Simulation summary

RPBE//r2SCAN+rVV10 gives a neutral Bi atom on As's site in bare GaAs(111)A(2×2) slab (periodic surface cell, 1.66 nm²) (remark: r2SCAN+rVV10 missed its lab check) an E$_{seg}$ (layer 6 → layer 2, fourfold site), negative if favorable of -0.31 eV, a segregation energy L6 → L2 (3-fold), negative = favourable of -0.69 eV and an E$_{seg}$, 6th → 4th layer (negative if favorable) of -0.12 eV.